Ti2N (P42/mnm), Cl trapped at a vacancy of N, chlorine with 6 Ti in its first coordination shell / r2SCAN meta-GGA / shortest Cl-Ti interatomic distance 2.22 Å / Cl–vacancy distance (vacancy on the nearest ideal N site) 0.00 Å